SiO₂/Si₀.₅Ge₀.₅(001) strained to Si, Si dangling bond (backed by two Si and one Ge, a centre of the Pb family) near the interface, 0.9 Å into the Si0.5Ge0.5 from interface 1, total charge 0, reaction: Si• + H2O → Si-OH + H | r2SCAN (remark: one path at one site in one model; the bonds that change differ from those named; the released atom ends up bonded, not free; may include a change elsewhere in the stack; not checked against measurements) | apparent reaction barrier measured from the isolated neutral dangling bond and gaseous H₂O 0.68 eV | final-state energy on the reaction path, measured from the unreacted neutral dangling bond and isolated H₂O -0.47 eV